## MoRe2B6 (space group P6_3/mmc, hexagonal)
r²SCAN results
total magnetic moment per atom: 0.00 μB per atom

## Nb6CuCd (space group Pm-3, cubic)
r²SCAN results
total magnetic moment per atom: 0.00 μB per atom

## B2P2O7F2 (space group R-3)
r²SCAN results
total magnetic moment per atom: 0.00 μB per atom

## PtAl2Te4 (space group I4/m, tetragonal)
HSE06+D3 results
total magnetic moment per atom: 0.00 μB per atom

## BaCu2 (space group P6/mmm, hexagonal)
r2SCAN+rVV10 results
total magnetic moment per atom: 0.00 μB per atom

## Ta3Bi (space group Pm-3n, cubic)
r2SCAN+rVV10 results
total magnetic moment per atom: 0.00 μB per atom

## ScOF (space group R-3m)
r²SCAN results
total magnetic moment per atom: 0.00 μB per atom

## Zr2CCl2 (space group P-3m1, trigonal)
r²SCAN results
total magnetic moment per atom: 0.00 μB per atom

## HgIn2Te4 (space group P-42c, tetragonal)
r2SCAN+rVV10 results
total magnetic moment per atom: 0.00 μB per atom

## Hf3BN2 (space group Immm, orthorhombic)
r²SCAN results
total magnetic moment per atom: 0.00 μB per atom

## alpha-strontium bromide
r²SCAN results
total magnetic moment per atom: 0.00 μB per atom

## LiNbGa2 (space group P4/mmm, tetragonal)
GGA-PBEsol results
total magnetic moment per atom: 0.00 μB per atom

## K2CdZn2GeTe6 (space group C2/c)
r²SCAN results
total magnetic moment per atom: 0.00 μB per atom

## ordered Hf0.5Zr0.5Ru (space group Fm-3m, cubic)
r²SCAN results
total magnetic moment per atom: 0.00 μB per atom

## AlB2-type lutetium diboride
r²SCAN results
total magnetic moment per atom: 0.00 μB per atom

## RhBi (space group P6/mmm, hexagonal)
rev-vdW-DF2 results
total magnetic moment per atom: 0.00 μB per atom

## Ca2BiSbO6 (space group P2_1/c, monoclinic)
r²SCAN results
total magnetic moment per atom: 0.00 μB per atom

## SrY4Ge3Si2O17 (space group P2_1/m, monoclinic)
HSE results
total magnetic moment per atom: 0.00 μB per atom

## ZnAlPSe (space group R3m)
r²SCAN results
total magnetic moment per atom: 0.00 μB per atom

## KBa2InTe3 (space group R3m, rhombohedral)
r2SCAN+rVV10 results
total magnetic moment per atom: 0.00 μB per atom

## rhombohedral potassium niobium oxide (space group R3m, rhombohedral)
r2SCAN+rVV10 results
total magnetic moment per atom: 0.00 μB per atom

## K2Hf3O6(O2) (space group C2/m)
HSEsol results
total magnetic moment per atom: 0.00 μB per atom

## Cu2MnGe (space group I4/mmm)
r²SCAN results
total magnetic moment per atom: 0.96 μB per atom
lab value: Cu2MnGe (tetragonal): saturation moment per atom 0.71 μB (printed as average moment per Mn atom)

## LiGeAsO5 (space group C2/m, monoclinic)
r²SCAN results
total magnetic moment per atom: 0.00 μB per atom